Computed values

Crystal; Symmetry; Theory; Remark; B_0 [GPa]
ordered Na₀.₅Li₁.₅MnBr₂Cl₂; Pm, no. 6; MACE-MPA-0 (machine-learned potential); -; 20
ordered La₂Ru₂Al₀.₅Ga₀.₅; C2, no. 5; MACE-MPA-0 (machine-learned potential); -; 86
La₂AsSe; I4₁/amd, no. 141; PET-OMAD-S (machine-learned potential); -; 76
Rb2ReBr6; Fm-3m; PBEsol; not the ground state; 13